{"compound": "Hf(MeCp)2(NH2) adsorbed on Hf/N-terminated HfN(100)", "method": "rev-vdW-DF2", "shortest bond from adsorbate Hf to surface N [Å]": 2.41, "shortest bond from adsorbate Hf to surface Hf [Å]": 3.38, "shortest bond from adsorbate C to surface Hf [Å]": 2.65, "shortest bond from adsorbate H to surface Hf [Å]": 2.24, "shortest bond from adsorbate N to surface Hf [Å]": 2.21, "longest Hf-C bond length within the adsorbate [Å]": 2.63}